Relaxed structures from a DFT study of an N vacancy near the interface of HfO2 on GaN(0001)

They can include metastable forms and reference structures, such as a clean host or a free molecule. Learned potentials proposed many of the starting structures, and made any amorphous part.

A periodic cell (Ga75H4Hf36N74O73, net moment 1 μB), relaxed in r2SCAN:
262
Lattice="11.4785 0 0 -0.4415 11.47 0 0.3635 -0.1144 23.3649" pbc="T T T"
N 6.72 0.425 0.071
N 8.951 2.61 0.075
N 5.778 3.382 0.073
N 2.565 3.98 0.104
N 10.982 4.731 0.138
N 4.895 6.383 0.108
N 1.836 7.03 0.128
N 10.252 7.876 0.09
N 0.997 10.258 0.102
N 0.572 1.598 0.173
N 7.002 8.639 0.196
N 4.167 9.352 0.203
N 8.014 5.64 0.262
N 9.331 10.932 0.317
N 3.67 0.984 0.361
Ga 4.37 4.572 0.712
Ga 0.557 8.434 0.692
Ga 8.819 9.082 0.713
Ga 8.485 0.853 0.774
Ga 10.734 2.92 0.811
Ga 7.547 3.792 0.773
Ga 1.263 5.268 0.792
Ga 9.839 6.112 0.82
Ga 5.843 10.082 0.83
Ga 2.8 10.601 0.755
Ga 5.395 1.632 0.864
Ga 2.247 2.207 0.891
Ga 6.634 6.864 0.933
Ga 3.557 7.61 0.875
Ga -0.335 11.395 0.978
N 8.473 0.769 2.744
N 7.577 3.82 2.748
N 4.444 4.577 2.713
N 0.516 8.399 2.698
N 8.888 9.141 2.717
N 5.382 1.546 2.798
N 2.27 2.265 2.829
N 10.682 3.01 2.786
N 1.36 5.324 2.756
N 9.782 6.106 2.776
N 6.671 6.861 2.839
N 3.583 7.627 2.807
N 5.833 9.983 2.787
N 2.731 10.676 2.751
N -0.371 11.422 2.877
Ga 6.717 0.281 3.421
Ga 3.611 0.987 3.404
Ga 8.906 2.542 3.406
Ga 5.798 3.341 3.39
Ga 2.697 4.066 3.402
Ga 11.09 4.808 3.412
Ga 8.025 5.593 3.424
Ga 4.894 6.336 3.414
Ga 1.8 7.111 3.387
Ga 10.229 7.9 3.377
Ga 7.136 8.671 3.402
Ga 4.062 9.429 3.388
Ga 0.984 10.145 3.418
Ga 9.313 10.918 3.406
Ga 0.507 1.754 3.464
N 5.805 3.317 5.348
N 4.054 9.422 5.346
N 6.709 0.25 5.365
N 3.602 1.002 5.359
N 0.502 1.765 5.407
N 8.905 2.534 5.373
N 2.703 4.076 5.365
N 11.101 4.824 5.381
N 8.019 5.596 5.377
N 4.92 6.353 5.36
N 1.822 7.12 5.354
N 10.224 7.888 5.353
N 7.139 8.653 5.362
N 0.957 10.162 5.376
N 9.331 10.931 5.365
Ga 8.469 0.744 6.012
Ga 5.374 1.519 5.968
Ga 2.278 2.283 5.993
Ga 10.665 3.048 6.037
Ga 7.575 3.809 5.996
Ga 4.473 4.577 5.991
Ga 1.383 5.349 6.018
Ga 9.785 6.108 6.013
Ga 6.685 6.875 5.998
Ga 3.597 7.64 5.961
Ga 0.503 8.383 6.012
Ga 8.9 9.153 6.02
Ga 5.817 9.93 5.989
Ga 2.723 10.684 5.991
Ga 11.1 11.438 6.002
N 5.381 1.501 7.91
N 2.277 2.295 7.944
N 4.475 4.576 7.937
N 3.623 7.649 7.913
N 5.817 9.924 7.939
N 2.711 10.687 7.941
N 11.544 -0.021 7.961
N 8.475 0.727 7.967
N 10.676 3.054 8.011
N 7.579 3.8 7.951
N 1.386 5.372 8.003
N 9.777 6.101 7.978
N 6.683 6.878 7.961
N 0.499 8.378 7.981
N 8.905 9.153 7.983
Ga 3.613 1.012 8.539
Ga 5.794 3.282 8.539
Ga 6.694 0.227 8.582
Ga 0.532 1.75 8.603
Ga 8.893 2.509 8.585
Ga 2.713 4.078 8.588
Ga 8.002 5.596 8.584
Ga 4.912 6.356 8.576
Ga 1.883 7.164 8.612
Ga 10.207 7.874 8.649
Ga 7.132 8.666 8.625
Ga 4.055 9.43 8.57
Ga 0.943 10.172 8.582
Ga 9.357 10.928 8.645
Ga 11.1 4.855 8.656
N 6.686 0.205 10.527
N 3.62 1.018 10.462
N 5.776 3.266 10.467
N 2.701 4.103 10.534
N 7.948 5.587 10.534
N 4.842 6.359 10.542
N 4.018 9.423 10.523
N 0.93 10.125 10.522
N 0.555 1.738 10.577
N 8.875 2.476 10.556
N 10.193 7.848 10.611
N 7.115 8.68 10.579
N 9.373 10.924 10.612
N 11.07 4.84 10.661
Ga 7.523 3.778 11.047
Ga 2.349 2.286 11.138
Ga 10.66 3.004 11.081
Ga 6.638 6.903 11.134
Ga 3.477 7.65 11.082
Ga 2.693 10.716 11.082
Ga 8.43 0.662 11.172
Ga 5.378 1.495 11.161
Ga 4.491 4.543 11.159
Ga 0.467 8.364 11.2
Ga 11.578 -0.053 11.278
Ga 1.39 5.337 11.307
Ga 9.672 6.097 11.32
Ga 8.876 9.151 11.35
Ga 5.76 9.939 11.257
O 10.599 2.8 12.937
O 7.513 3.668 12.91
H 8.857 9.221 12.9
O 2.502 10.985 12.868
O 5.362 1.282 12.962
O 2.509 2.31 13.021
O 4.842 4.254 12.975
O 6.388 6.92 12.971
O 3.353 7.828 12.989
O 0.591 8.652 13.041
O 0.324 0.078 13.142
O 8.3 0.608 13.094
O 2.151 5.153 13.057
O 9.176 6.211 13.088
O 5.613 9.935 13.11
Hf 1.529 6.999 13.845
Hf 8.81 2.467 13.906
Hf 0.714 1.934 13.993
Hf 3.904 0.814 14.149
Hf 6.511 5.136 14.075
Hf 5.098 8.065 14.149
Hf 1.222 10.181 14.36
Hf 3.469 4.376 14.456
O 4.743 6.084 14.634
Hf 6.874 11.085 14.63
O 11.434 5.939 14.655
Hf 9.441 6.187 15.024
O 6.788 9 14.955
O 8.888 4.116 15.054
O 1.868 0.792 15.171
O 1.517 3.385 15.23
O 3.086 10.439 15.166
O 10.442 1.859 15.376
O 2.42 5.934 15.439
O 5.562 0.382 15.535
O 7.735 1.702 15.513
O 3.995 2.497 15.482
O 1.439 8.26 15.462
O 7.444 6.349 15.597
O 5.978 4.11 15.731
O 11.31 10.159 15.81
O 8.534 10.711 15.857
O 4.283 8.391 16.104
O 9.688 7.937 16.226
Hf 0.705 4.936 16.318
Hf 7.805 8.815 16.637
Hf 10.691 0.178 16.671
Hf 5.982 2.224 16.679
O 9.987 5.243 16.842
Hf 9.35 3.141 16.906
Hf 4.195 10.401 16.853
Hf 2.501 2.202 17.044
Hf 2.971 7.155 16.994
O 6.24 10.163 17.118
Hf -0.013 8.589 17.182
O 4.637 5.858 17.299
O 2.437 4.341 17.355
Hf 6.658 5.471 17.412
O 0.702 6.582 17.514
O 0.824 1.192 17.554
O 7.505 3.463 17.557
O 11.388 3.599 17.609
O 3.536 0.507 17.711
O 6.866 7.508 17.917
O 2.036 8.909 17.862
O 9.778 1.438 18.039
O 4.422 2.831 18.11
O 10.632 10.21 18.196
O 6.1 0.908 18.322
O 8.201 9.566 18.651
Hf 3.817 4.74 18.799
Hf 10.403 5.628 18.845
O 8.424 5.811 18.785
O 4.43 9.817 18.836
O 3.066 6.732 19.064
O 10.425 7.661 19.113
Hf 6.382 10.564 19.147
Hf 11.514 2.26 19.191
O 5.861 4.863 19.246
O 2.12 2.711 19.317
Hf 4.318 1.159 19.612
O 10.053 3.726 19.622
Hf 7.921 7.59 19.703
Hf 2.852 8.93 19.709
Hf 9.642 10.479 19.947
O 11.389 0.572 20.323
O 8.355 0.17 20.416
O 6.445 8.927 20.435
O 2.348 10.724 20.352
O 5.707 0.061 20.725
O 5.544 2.511 20.684
O 1.363 5.121 20.707
O 1.347 7.897 20.84
O 3.899 4.704 20.955
O 9.036 8.75 21
O 10.059 5.905 21.057
O 4.001 7.924 21.121
Hf 6.148 4.416 21.157
O 6.898 6.463 21.169
O 11.17 9.866 21.234
O 2.953 1.493 21.328
O 11.66 2.867 21.283
O 7.925 3.419 21.262
Hf 10.838 7.836 21.294
Hf 2.127 3.347 21.431
Hf 2.633 6.441 21.416
Hf 7.086 1.336 21.483
Hf 1.441 -0.054 21.61
Hf 9.976 3.932 21.659
Hf 5.785 8.028 22.05
H 8.274 5.765 22.636
H 3.983 0.976 22.708
H 9.798 10.821 22.671

A periodic cell (Ga75H4Hf36N74O73, charge +1), relaxed in r2SCAN:
262
Lattice="11.4785 0 0 -0.4415 11.47 0 0.3635 -0.1144 23.3649" pbc="T T T"
N 6.724 0.418 0.076
N 8.953 2.602 0.072
N 5.782 3.377 0.075
N 2.569 3.975 0.11
N 10.984 4.725 0.14
N 4.897 6.379 0.113
N 1.84 7.025 0.134
N 10.257 7.872 0.093
N 1.002 10.252 0.107
N 0.575 1.589 0.172
N 7.006 8.635 0.201
N 4.17 9.344 0.211
N 8.016 5.636 0.264
N 9.334 10.926 0.321
N 3.674 0.976 0.363
Ga 4.375 4.567 0.714
Ga 0.561 8.429 0.695
Ga 8.822 9.077 0.714
Ga 8.488 0.845 0.776
Ga 10.736 2.911 0.806
Ga 7.552 3.787 0.773
Ga 1.264 5.263 0.793
Ga 9.841 6.108 0.818
Ga 5.847 10.078 0.836
Ga 2.804 10.593 0.758
Ga 5.399 1.625 0.865
Ga 2.25 2.199 0.889
Ga 6.636 6.859 0.936
Ga 3.56 7.604 0.882
Ga -0.332 11.386 0.979
N 8.474 0.761 2.747
N 7.582 3.814 2.749
N 4.449 4.571 2.717
N 0.519 8.392 2.706
N 8.888 9.134 2.72
N 5.386 1.538 2.799
N 2.273 2.255 2.828
N 10.683 3.001 2.782
N 1.362 5.316 2.762
N 9.783 6.1 2.777
N 6.671 6.854 2.844
N 3.583 7.618 2.816
N 5.833 9.974 2.794
N 2.735 10.665 2.756
N -0.369 11.414 2.879
Ga 6.719 0.272 3.422
Ga 3.616 0.977 3.399
Ga 8.908 2.533 3.402
Ga 5.804 3.332 3.387
Ga 2.702 4.055 3.393
Ga 11.087 4.798 3.401
Ga 8.025 5.586 3.421
Ga 4.896 6.33 3.417
Ga 1.802 7.103 3.388
Ga 10.228 7.894 3.373
Ga 7.137 8.664 3.404
Ga 4.065 9.418 3.393
Ga 0.987 10.14 3.416
Ga 9.313 10.911 3.405
Ga 0.508 1.747 3.456
N 5.812 3.307 5.347
N 6.71 0.236 5.369
N 3.609 0.987 5.356
N 0.503 1.758 5.402
N 8.906 2.524 5.372
N 2.712 4.06 5.361
N 11.095 4.814 5.375
N 8.018 5.59 5.379
N 4.919 6.349 5.372
N 1.819 7.109 5.369
N 10.22 7.883 5.355
N 7.138 8.645 5.368
N 4.055 9.405 5.36
N 0.959 10.158 5.38
N 9.33 10.923 5.366
Ga 8.469 0.736 6.011
Ga 5.38 1.509 5.964
Ga 2.282 2.263 5.976
Ga 10.663 3.037 6.029
Ga 7.581 3.801 5.991
Ga 4.484 4.566 5.983
Ga 1.381 5.32 5.981
Ga 9.783 6.101 6.005
Ga 6.687 6.868 6.002
Ga 3.597 7.628 5.968
Ga 0.494 8.384 5.993
Ga 8.896 9.149 6.019
Ga 5.818 9.92 5.996
Ga 2.73 10.675 5.988
Ga 11.097 11.435 5.993
N 5.39 1.49 7.909
N 2.283 2.267 7.927
N 7.591 3.795 7.947
N 4.494 4.567 7.93
N 2.721 10.674 7.941
N 11.54 -0.022 7.954
N 8.473 0.719 7.97
N 10.677 3.047 8.011
N 1.385 5.325 7.982
N 9.78 6.098 7.976
N 6.679 6.871 7.971
N 3.592 7.624 7.96
N 0.491 8.38 7.986
N 8.9 9.151 7.985
N 5.808 9.907 7.952
Ga 3.625 1 8.534
Ga 5.814 3.268 8.531
Ga 2.742 4.037 8.544
Ga 1.831 7.115 8.476
Ga 6.696 0.214 8.586
Ga 0.537 1.748 8.595
Ga 8.896 2.5 8.585
Ga 11.09 4.843 8.64
Ga 8.003 5.588 8.583
Ga 4.916 6.341 8.59
Ga 10.191 7.872 8.644
Ga 7.13 8.659 8.635
Ga 4.049 9.416 8.589
Ga 0.949 10.189 8.56
Ga 9.356 10.926 8.643
N 6.697 0.191 10.536
N 3.643 1.008 10.459
N 5.815 3.252 10.458
N 2.765 4.048 10.482
N 7.975 5.585 10.537
N 4.009 9.393 10.545
N 0.944 10.183 10.498
N 0.57 1.759 10.571
N 8.9 2.482 10.558
N 4.857 6.35 10.559
N 10.204 7.863 10.607
N 7.121 8.673 10.592
N 9.379 10.927 10.613
N 11.122 4.875 10.658
Ga 2.37 2.264 11.139
Ga 10.681 3.025 11.084
Ga 7.55 3.777 11.059
Ga 4.532 4.517 11.134
Ga 0.445 8.471 11.147
Ga 2.713 10.721 11.092
Ga 8.439 0.666 11.183
Ga 5.398 1.489 11.164
Ga 1.483 5.284 11.155
Ga 6.665 6.893 11.153
Ga 3.546 7.638 11.193
Ga 11.574 -0.019 11.269
Ga 9.692 6.111 11.319
Ga 5.768 9.93 11.279
Ga 8.876 9.161 11.36
O 10.595 2.807 12.931
O 7.512 3.668 12.922
O 2.071 5.269 12.939
H 8.877 9.223 12.908
O 2.499 11.024 12.867
O 5.362 1.283 12.963
O 2.505 2.387 13.022
O 4.811 4.223 12.952
O 6.401 6.897 12.985
O 0.616 8.623 12.99
O 0.328 0.081 13.13
O 8.3 0.605 13.104
O 9.232 6.234 13.084
O 3.368 7.851 13.053
O 5.61 9.914 13.128
Hf 8.812 2.466 13.918
Hf 1.52 7.036 13.902
Hf 0.695 1.937 13.997
Hf 6.467 5.103 14.098
Hf 3.92 0.829 14.171
Hf 5.134 8.045 14.186
Hf 3.38 4.343 14.37
Hf 1.231 10.204 14.356
O 4.714 6.036 14.616
O 11.435 5.97 14.673
Hf 6.884 11.087 14.658
Hf 9.43 6.187 15.029
O 6.814 9.001 14.967
O 8.927 4.108 15.065
O 1.876 0.804 15.156
O 1.493 3.419 15.19
O 3.085 10.447 15.166
O 10.459 1.846 15.368
O 2.421 5.919 15.419
O 5.56 0.395 15.549
O 7.75 1.698 15.527
O 3.976 2.536 15.46
O 1.448 8.287 15.469
O 7.433 6.335 15.583
O 6.024 4.096 15.773
O 11.323 10.163 15.806
O 8.548 10.719 15.869
O 4.292 8.377 16.108
O 9.696 7.938 16.234
Hf 0.7 4.943 16.329
Hf 10.708 0.178 16.682
Hf 6.005 2.224 16.712
Hf 7.827 8.827 16.656
Hf 9.366 3.14 16.92
O 9.997 5.257 16.856
Hf 4.193 10.388 16.86
Hf 2.985 7.123 17.009
Hf 2.519 2.211 17.059
O 6.242 10.176 17.115
Hf 0 8.593 17.195
O 4.652 5.856 17.307
O 2.438 4.354 17.355
Hf 6.674 5.465 17.428
O 0.736 6.597 17.502
O 0.845 1.192 17.555
O 7.532 3.454 17.59
O 11.398 3.587 17.598
O 3.554 0.515 17.709
O 6.881 7.509 17.914
O 2.067 8.909 17.857
O 9.795 1.435 18.044
O 4.429 2.83 18.107
O 10.643 10.21 18.2
O 6.125 0.921 18.349
O 8.207 9.574 18.658
Hf 3.827 4.73 18.807
O 8.428 5.816 18.802
O 4.439 9.83 18.843
Hf 10.402 5.636 18.861
O 3.075 6.724 19.07
O 10.463 7.666 19.111
Hf 11.528 2.261 19.196
Hf 6.391 10.571 19.154
O 2.129 2.726 19.315
O 5.867 4.856 19.254
Hf 4.327 1.143 19.632
O 10.065 3.726 19.619
Hf 7.912 7.593 19.719
Hf 2.861 8.933 19.715
Hf 9.651 10.482 19.954
O 11.406 0.57 20.321
O 8.365 0.169 20.426
O 6.447 8.929 20.441
O 2.362 10.731 20.352
O 5.716 0.055 20.739
O 5.545 2.506 20.695
O 1.361 5.127 20.724
O 1.36 7.905 20.844
O 3.9 4.702 20.959
O 9.047 8.745 20.996
O 10.062 5.907 21.059
O 4.007 7.925 21.121
Hf 6.153 4.41 21.168
O 6.896 6.462 21.175
O 11.175 9.868 21.243
O 2.957 1.498 21.329
O 11.666 2.865 21.284
O 7.932 3.42 21.263
Hf 10.851 7.837 21.297
Hf 2.134 3.352 21.437
Hf 2.64 6.443 21.422
Hf 7.096 1.336 21.492
Hf 1.45 -0.053 21.616
Hf 9.983 3.931 21.66
Hf 5.785 8.029 22.059
H 8.275 5.761 22.637
H 3.992 0.966 22.709
H 9.802 10.815 22.674

A periodic cell (Ga75H4Hf36N74O73, charge +3), relaxed in r2SCAN:
262
Lattice="11.4785 0 0 -0.4415 11.47 0 0.3635 -0.1144 23.3649" pbc="T T T"
N 8.919 2.634 0.048
N 6.718 0.445 0.07
N 0.573 1.659 0.134
N 5.761 3.454 0.059
N 2.55 4.037 0.14
N 10.94 4.751 0.135
N 10.261 7.886 0.083
N 0.984 10.287 0.121
N 4.851 6.438 0.156
N 1.834 7.066 0.239
N 7.009 8.662 0.216
N 4.152 9.375 0.213
N 3.645 1.028 0.325
N 7.994 5.67 0.272
N 9.328 10.962 0.301
Ga 4.356 4.618 0.749
Ga 0.539 8.467 0.736
Ga 8.832 9.104 0.706
Ga 8.478 0.876 0.788
Ga 5.382 1.676 0.827
Ga 10.696 2.948 0.8
Ga 7.536 3.823 0.78
Ga 1.218 5.294 0.838
Ga 9.814 6.135 0.833
Ga 2.788 10.637 0.763
Ga 2.231 2.248 0.908
Ga 5.837 10.111 0.85
Ga 6.628 6.885 0.969
Ga 3.545 7.66 0.967
Ga -0.345 11.449 0.959
N 8.444 0.785 2.749
N 4.414 4.6 2.744
N 0.487 8.421 2.738
N 8.864 9.161 2.716
N 5.353 1.567 2.772
N 2.244 2.284 2.841
N 10.647 3.026 2.787
N 7.546 3.835 2.753
N 1.32 5.339 2.802
N 9.749 6.122 2.794
N 5.803 9.998 2.801
N 2.709 10.699 2.758
N 6.639 6.879 2.867
N 3.551 7.651 2.881
N -0.398 11.451 2.864
Ga 6.683 0.303 3.421
Ga 3.591 1.008 3.409
Ga 8.871 2.555 3.41
Ga 5.769 3.351 3.396
Ga 2.666 4.081 3.421
Ga 11.046 4.817 3.429
Ga 7.99 5.603 3.437
Ga 1.76 7.127 3.428
Ga 10.192 7.92 3.387
Ga 7.114 8.692 3.414
Ga 4.034 9.456 3.421
Ga 0.954 10.177 3.421
Ga 9.289 10.936 3.403
Ga 0.475 1.774 3.466
Ga 4.867 6.353 3.452
N 6.662 0.257 5.371
N 3.568 1.006 5.372
N 0.462 1.773 5.417
N 8.853 2.537 5.38
N 5.763 3.318 5.359
N 2.662 4.074 5.399
N 11.049 4.825 5.415
N 7.968 5.596 5.394
N 4.876 6.357 5.402
N 1.768 7.116 5.424
N 10.172 7.899 5.366
N 7.097 8.66 5.38
N 4.01 9.422 5.38
N 0.913 10.177 5.388
N 9.29 10.938 5.366
Ga 11.491 -0.021 6.005
Ga 8.423 0.744 6.011
Ga 5.338 1.524 5.989
Ga 2.237 2.272 6.001
Ga 10.607 3.036 6.032
Ga 7.527 3.807 6.011
Ga 4.439 4.573 6.003
Ga 1.332 5.323 6.02
Ga 9.725 6.123 6.004
Ga 6.644 6.881 6.017
Ga 3.56 7.642 5.987
Ga 0.436 8.409 6.009
Ga 8.853 9.167 6.03
Ga 5.776 9.939 5.999
Ga 2.682 10.69 5.997
N 5.34 1.501 7.942
N 11.484 -0.016 7.971
N 8.42 0.711 7.971
N 2.231 2.266 7.969
N 10.6 3.029 8.017
N 7.519 3.79 7.977
N 4.43 4.56 7.958
N 9.701 6.116 7.976
N 6.619 6.871 7.988
N 3.543 7.619 7.98
N 0.418 8.392 8.011
N 8.853 9.157 8.002
N 5.755 9.914 7.952
N 2.665 10.668 7.951
N 1.319 5.317 8.118
Ga 1.773 7.153 8.444
Ga 3.578 0.981 8.547
Ga 6.652 0.212 8.595
Ga 0.472 1.747 8.61
Ga 8.817 2.482 8.6
Ga 5.743 3.28 8.589
Ga 2.718 4.01 8.593
Ga 10.95 4.824 8.594
Ga 7.937 5.584 8.593
Ga 4.86 6.326 8.607
Ga 7.077 8.668 8.625
Ga 4.003 9.415 8.586
Ga 0.893 10.2 8.577
Ga 10.124 7.871 8.675
Ga 9.299 10.93 8.665
N 6.654 0.183 10.545
N 3.594 0.971 10.472
N 5.702 3.28 10.535
N 7.913 5.561 10.547
N 3.967 9.379 10.541
N 0.89 10.188 10.521
N 0.493 1.765 10.588
N 8.806 2.453 10.573
N 2.691 4.039 10.635
N 4.807 6.299 10.571
O 1.729 7.092 10.649
N 7.065 8.673 10.574
N 9.322 10.923 10.646
N 10.944 4.851 10.662
Ga 1.28 5.233 10.743
N 10.126 7.832 10.665
Ga 5.352 1.478 11.142
Ga 10.572 2.989 11.099
Ga 7.469 3.756 11.078
Ga 6.608 6.885 11.087
Ga 2.67 10.687 11.118
Ga 2.305 2.191 11.169
Ga 3.615 7.639 11.197
Ga 0.333 8.512 11.181
Ga 11.519 -0.017 11.283
Ga 8.375 0.646 11.251
Ga 5.724 9.926 11.275
Ga 4.463 4.527 11.367
Ga 9.562 6.104 11.403
Ga 8.796 9.157 11.375
O 5.436 1.323 12.946
O 10.503 2.795 12.948
O 7.453 3.636 12.936
O 6.436 6.89 12.916
H 8.823 9.184 12.925
O 2.642 10.791 12.938
O 2.48 1.926 13.005
O 3.411 7.578 13.041
O 0.645 8.628 13.001
O 0.358 0.064 13.141
O 5.561 9.85 13.11
O 8.292 0.579 13.194
O 4.585 4.387 13.21
O 9.034 6.084 13.209
Hf 0.66 2.03 13.986
Hf 8.755 2.436 13.98
Hf 1.606 7.126 13.973
Hf 3.993 0.84 14.075
Hf 6.839 5.256 14.103
Hf 5.231 8.095 14.168
Hf 1.16 10.263 14.327
O 0.073 5.935 14.512
O 1.566 3.678 14.635
O 5.184 6.2 14.864
Hf 7.058 11.028 14.877
O 6.943 8.925 14.953
O 8.768 4.141 15.103
Hf 9.61 6.086 15.124
Hf 4.023 4.467 15.169
O 2.615 5.986 15.328
O 10.354 1.881 15.356
O 1.542 8.326 15.445
O 2.856 10.737 15.363
O 5.623 0.324 15.541
O 1.365 0.93 15.504
O 3.989 2.323 15.599
O 7.793 1.657 15.676
O 6.008 4.029 15.713
O 7.649 6.371 15.748
O 11.292 10.024 15.787
O 4.253 8.47 16.021
O 8.69 10.632 15.967
Hf 0.888 4.754 16.183
O 9.811 7.775 16.364
Hf 11.023 0.226 16.659
Hf 7.885 8.659 16.69
Hf 6.015 2.115 16.784
O 10.291 4.982 16.808
Hf 4.214 10.391 16.843
Hf 9.375 3.026 16.983
O 2.679 4.145 17.003
Hf 3.001 7.154 17.013
O 6.335 10.134 17.046
Hf 2.474 2.02 17.172
O 0.355 3.113 17.229
O 4.575 5.653 17.174
Hf 0.083 8.568 17.242
O 0.881 6.493 17.322
Hf 6.647 5.441 17.44
O 7.519 3.456 17.608
O 3.609 0.424 17.856
O 2.106 8.878 17.886
O 1.036 0.85 18.014
O 9.913 1.374 18.035
O 6.729 7.472 17.976
O 4.431 2.719 18.216
O 10.676 10.168 18.177
O 6.206 0.838 18.359
O 8.516 5.944 18.617
O 8.245 9.421 18.657
Hf 3.757 4.609 18.831
Hf 10.449 5.74 18.755
O 4.518 9.755 18.808
O 3.106 6.63 18.996
O 10.88 7.675 19.105
Hf 6.465 10.476 19.115
Hf 11.579 2.232 19.199
O 5.812 4.854 19.248
O 2.051 3.163 19.311
O 10.168 3.77 19.294
Hf 4.402 0.992 19.722
Hf 2.935 8.873 19.745
Hf 7.82 7.536 19.796
Hf 9.727 10.414 19.917
O 8.428 0.084 20.375
O 11.374 0.573 20.425
O 6.491 8.92 20.513
O 2.528 10.674 20.466
O 5.606 2.405 20.744
O 5.82 -0.05 20.753
O 10.046 5.895 20.913
O 9.154 8.613 20.902
O 3.897 4.637 20.982
O 1.335 5.249 21.03
O 1.526 7.916 20.959
O 2.867 1.545 21.145
O 4.108 7.84 21.057
O 11.585 2.92 21.214
O 7.978 3.406 21.17
Hf 6.136 4.327 21.177
O 6.87 6.396 21.225
O 11.26 9.801 21.177
Hf 10.985 7.77 21.285
Hf 7.193 1.254 21.464
Hf 2.07 3.405 21.499
Hf 1.482 -0.098 21.596
Hf 9.963 3.965 21.587
Hf 2.753 6.433 21.616
Hf 5.78 8.039 22.139
H 8.229 5.792 22.648
H 3.965 1.015 22.674
H 9.772 10.891 22.652
